Calculated properties

## Bi₂CdK₂Sr (Pmc2₁, orthorhombic)
r2SCAN+rVV10 results
mean Bader basin volume (K): 24.1 Å³
mean Bader basin volume (Sr): 22.2 Å³
mean Bader basin volume (Cd): 28.7 Å³
mean Bader basin volume (Bi): 55.1 Å³

## AgSnTe₂ (R3̄m, rhombohedral)
r2SCAN+rVV10 results
remark: metallic, and in good metals electrons carry most of the heat
bulk over shear modulus: 2.16
longitudinal sound speed: 3.62 km/s
transverse sound speed: 1.94 km/s
mean sound speed: 2.16 km/s
Debye temperature: 214 K
minimum lattice thermal conductivity: 0.46 W/(m K)

## MgMnPtO6 (P-31c)
r²SCAN results
formation energy: -1.37 eV per atom

## Ga₃PPt₄Sr₂ (P4̄m2, tetragonal)
r²SCAN results
volume: 19.3 Å³ per atom